Simulation summary

| compound | symmetry | theory | result |
|---|---|---|---|
| MgSc2ZrO6 (magnesium scandium zirconium oxide) | R3 | rigid-ion Morse (force field) | lowest optical phonon at the zone centre (negative if imaginary) 217.1 cm⁻¹ |
| AgAlGeO4 | I-4 | PBEsol | shear modulus (Hill average) 24.52 GPa; Young's modulus (Hill average) 66.45 GPa; elastic constant C11 108.4 GPa; elastic constant C12 57.33 GPa; elastic constant C13 66.31 GPa |
| Ni3GaSi2 (nickel gallium silicide) | P6/mmm | MGGAC | density of states within about 0.2 eV of the Fermi level 0.327 states/eV per atom |
| Zn5SSe3Te | Imm2 | PBEsol | lowest optical phonon at the zone centre (negative if imaginary) 46.23 cm⁻¹ |